First-principles data

[HSEsol] YPaO4 (No. 141), neutral interstitial Li atom (Li_i), 24-atom simulation cell (remark: doubtful): total spin magnetic moment of the cell = 0.000 μB, largest local magnetic moment (spin contribution) = 0.000 μB
[PBE] Si3Ge3N8 (No. 6), C substitutional on N (C_N) (site 5 of 8), 6.25% C-doped: total spin magnetic moment of the cell = 0.999 μB, largest local magnetic moment (spin contribution) = 0.356 μB
[PBEsol] In2GaAl3N6 (Cm), Hg substituting for Al (site 3 of 3), 11.1% Hg (remark: doubtful: the moment doesn't fit the electron count, so bands are partly filled on this k-mesh): total spin magnetic moment of the cell = 0.646 μB, largest local magnetic moment (spin contribution) = 0.110 μB
[PBEsol] HfTi3O8 (No. 21), vanadium substitutional on Ti (site 1 of 2), 1 out of 9: total spin magnetic moment of the cell = 1 μB, largest local magnetic moment (spin contribution) = 0.710 μB
[LAK] TaNbO5 (No. 12), neutral O vacancy (V_O) (site 3 of 4), 28-atom simulation cell: total spin magnetic moment of the cell = 1.996 μB, largest local magnetic moment (spin contribution) = 0.553 μB
[revPBE] HfZrO4 (hafnium zirconate) (No. 115), neutral Hf vacancy (V_Hf), 24-atom simulation cell: total spin magnetic moment of the cell = 4 μB, largest local magnetic moment (spin contribution) = 0.660 μB
[WC] CdBeSeTe (No. 156), Sb substitutional on Te (Sb_Te), 1 out of 9 (remark: doubtful): total spin magnetic moment of the cell = 0.218 μB, largest local magnetic moment (spin contribution) = 0.058 μB
[PBE+D3(BJ)] InGaZnO4 (Imma), neutral Zn-on-In antisite, 28-atom cell: total spin magnetic moment of the cell = 1 μB, largest local magnetic moment (spin contribution) = 0.110 μB
[PBEsol] Mg2AlN2I (I-4m2), neutral I vacancy, 30-atom cell: total spin magnetic moment of the cell = 0.969 μB, largest local magnetic moment (spin contribution) = 0.019 μB
[HSE06] KLiTe (P4/nmm), Co substituting for Li, under +1.5% of biaxial strain in the (001) plane, 25% Co: total spin magnetic moment of the cell = 2 μB, largest local magnetic moment (spin contribution) = 1.944 μB
[RPBE] SnSiO4 (P2), N substituting for O (site 5 of 6), 8.33% N: total spin magnetic moment of the cell = 1 μB, largest local magnetic moment (spin contribution) = 0.504 μB
[r2SCAN] CaCd2P2 (P-3m1), Al substituting for Cd, 1 in 12 (remark: doubtful): total spin magnetic moment of the cell = 0.000 μB, largest local magnetic moment (spin contribution) = 0.000 μB
[PBEsol] Mg2CdZn3O6 (P3m1), P substituting for O (site 5 of 6), 1 in 18 (remark: doubtful: the moment doesn't fit the electron count, so bands are partly filled on this k-mesh): total spin magnetic moment of the cell = 1.105 μB, largest local magnetic moment (spin contribution) = 0.287 μB
[TPSS] Al2PAs (No. 160), neutral Al vacancy (V_Al) (next to 1 As and 3 P), 28-atom simulation cell: total spin magnetic moment of the cell = 2.93 μB, largest local magnetic moment (spin contribution) = 0.258 μB
[PBE] In3GaAs4 (P-43m), Fe substituting for Ga, 1 in 4 (remark: doubtful: the moment doesn't fit the electron count, so bands are partly filled on this k-mesh): total spin magnetic moment of the cell = 4.776 μB, largest local magnetic moment (spin contribution) = 3.252 μB
[PBE] Zr3VN4 (No. 123), Mo substitutional on vanadium (Mo_V), 1 out of 4 (remark: doubtful): total spin magnetic moment of the cell = 1.938 μB